Task: estimate the r2SCAN meta-GGA result for MnCo2Ga3(1 0 3) in P4/mmm.
Answer: work function 4.65 eV

Task: estimate the r2SCAN meta-GGA result for MnNi3Ga(0 1 0) in C2/c.
Answer: work function 4.15 eV

Q: What does r2SCAN meta-GGA give for HfMoO4(0 1 0) in Cmmm?
A: The work function is 4.39 eV.

Task: estimate the r2SCAN meta-GGA result for TiMnFe4(12-32) in P-3m1.
Answer: work function 3.90 eV

Q: What does r2SCAN meta-GGA give for Hf2NbAl(3 1 0) in Fm-3m?
A: The work function is 3.74 eV.

Q: What does r2SCAN meta-GGA give for Sc2Zr(1 0 0) in C2/m?
A: The work function is 2.85 eV.

Q: What does r2SCAN meta-GGA give for Zr4AlC3(10-10) in P63/mmc?
A: The work function is 3.33 eV.

Q: What does r2SCAN meta-GGA give for MnFe4Ga(1 0 -3) in P-1?
A: The work function is 4.61 eV.

Q: What does r2SCAN meta-GGA give for TiVN(0 0 1) in P4/nmm?
A: The work function is 3.28 eV.

Q: What does r2SCAN meta-GGA give for SrCoN(1 0 0) in P42/mmc?
A: The work function is 2.44 eV.

Q: What does r2SCAN meta-GGA give for the (10-12) surface of Ti2Ni3Zn in P-3m1?
A: The work function is 4.17 eV.

Q: What does r2SCAN meta-GGA give for LiCu2P2(1 0 3) in I4/mmm?
A: The work function is 4.81 eV.

Task: estimate the r2SCAN meta-GGA result for Fe4Ni(0 1 0) in Fmmm.
Answer: work function 4.78 eV

Q: What does r2SCAN meta-GGA give for Sr3Fe2O7(0 1 0) in Cmcm?
A: The work function is 2.94 eV.

Task: estimate the r2SCAN meta-GGA result for the (100) surface of MgCuAs in F-43m.
Answer: work function 3.81 eV

Task: estimate the r2SCAN meta-GGA result for Ti6MnRu5(0 1 3) in Immm (no spin).
Answer: work function 3.78 eV

Task: estimate the r2SCAN meta-GGA result for nickel trialuminide(2 1 0) in Pnma (no spin).
Answer: work function 4.20 eV

Task: estimate the r2SCAN meta-GGA result for Mn5Co3(1 0 4) in P4/mmm.
Answer: work function 4.35 eV

Task: estimate the r2SCAN meta-GGA result for the (112) surface of ScIr2B2 in I4/mmm.
Answer: work function 3.91 eV

Q: What does r2SCAN meta-GGA give for Fe3Sn4(3 1 1) in C2/m?
A: The work function is 4.31 eV.

Q: What does r²SCAN+rVV10 give for the (100) surface of Bi5In2O12 in C2/m?
A: The work function is 5.31 eV.

Q: What does r2SCAN meta-GGA give for the (10-10) surface of ScMoSi in P-62m?
A: The work function is 3.60 eV.

Q: What does r2SCAN meta-GGA give for the (001) surface of cementite (Fe3C) in Pnma?
A: The work function is 4.51 eV.

Q: What does r2SCAN meta-GGA give for the (10-14) surface of YZnGe in P63/mmc?
A: The work function is 3.95 eV.

Task: estimate the r2SCAN meta-GGA result for Zr5ZnPb3(10-10) in P63/mcm.
Answer: work function 4.26 eV

Q: What does r2SCAN meta-GGA give for the (311) surface of Fe6Al2B in Fm-3m?
A: The work function is 4.47 eV.

Q: What does DFT (PBEsol) give for Zr3Cr2Ga6(0 2 1) in Pmmn?
A: The work function is 3.78 eV.

Q: What does r2SCAN meta-GGA give for the (041) surface of Zr4Zn2O in Pbam?
A: The work function is 3.31 eV.

Task: estimate the r2SCAN meta-GGA result for the (101) surface of Ruddlesden-Popper Sr3Mo2O7 in I4/mmm.
Answer: work function 1.63 eV

Task: estimate the r2SCAN meta-GGA result for K2Ga3(1 0 1) in I4/mmm.
Answer: work function 1.84 eV

Task: estimate the r²SCAN+rVV10 result for NbSbTe(0 0 1) in C2/m.
Answer: work function 4.79 eV

Q: What does r2SCAN meta-GGA give for manganese monogermanide(20-21) in P63/mmc?
A: The work function is 4.41 eV.